## Hf4CN2 [Cmme], -0.8% biaxial strain in the (001) plane
GGA-PBEsol results
distance from C to its farthest first-shell neighbor: 2.255 Å
ε⊥ (normal to the (001) plane): 0.649 %

## Zr3HfC2N2 [Cm, no. 8], -3% biaxial strain in the (001) plane
LDA results
distance from C to its farthest first-shell neighbor: 2.300 Å
ε⊥ (normal to the (001) plane): 1.714 %